When Pt₂Bi₃ (112̄0) [P6₃/mmc, hexagonal] is calculated with r²SCAN, the E_vac − EF is 4.20 eV. We ran r²SCAN on BaIn₂C₂ [P3̄m1, trigonal] and found that its modulus of rigidity (G) is 64 GPa and its E-modulus is 154 GPa. When ThAlSi₂ (0001) [P3̄m1, trigonal] is calculated with r²SCAN, the E_vac − EF is 4.16 eV. When Nb2Be17 [R-3m] is calculated with r²SCAN, the V/N is 8.8 Å^3/atom. When NaCuS₂ (012) [P2₁/c, monoclinic] is calculated with r2SCAN+rVV10 (remark: may be polar), the surface energy per unit area is 0.45 J m-2. We ran HSE on Ca4CdS5 [R3m] and found that its calculated VBM–CBM gap is 3.02 eV. We ran HSE on LiZnP [F4̄3m, cubic] and found that its calculated min. direct gap is 2.65 eV. When AgInTeSe [I212121] is calculated with r2SCAN+rVV10, the modulus of rigidity (G) is 13 GPa and the E-modulus is 35 GPa. When NaP₄N₇ [C2/c, monoclinic] (ion: Na, by: vacancy, directions: 1) is calculated with a learned potential (on structures that it relaxed and DFT didn't), the Em(V_Na) along the lowest-barrier path (MLIP) is 2.55 eV. We ran r²SCAN on SrPt₄Ge₂ [P4₂/mnm, tetragonal] and found that its modulus of rigidity (G) is 54 GPa and its E-modulus is 144 GPa. When Nb₃Te₄ (123̄0) [P6₃/m, hexagonal] is calculated with r²SCAN, the surface energy per unit area is 0.59 J m-2. When YFe₄Ge₂ [Pnnm, orthorhombic] is calculated with r²SCAN, the net magnetization is 1.40 μB/atom. When CdZn₂O₃ [Imm2, orthorhombic] (gap: HSE06, wavelength: 589, thickness: 500) is calculated with r2SCAN+rVV10, the calculated Kane energy parameter of the lowest vertical band-to-band transition is 4.20 eV. We ran r2SCAN+rVV10 on ordered In₀.₇₅Al₀.₂₅Sb [P4̄3m, cubic] and found that its formation energy is -0.01 eV atom⁻¹. When CdSnSbP (021) [Cc, monoclinic] is calculated with r2SCAN+rVV10, the surface energy per unit area is 0.57 J m-2. When ordered ZnSe₀.₇₅S₀.₂₅ [I4̄2m, tetragonal] is calculated with r²SCAN, the modulus of rigidity (G) is 31 GPa and the E-modulus is 82 GPa.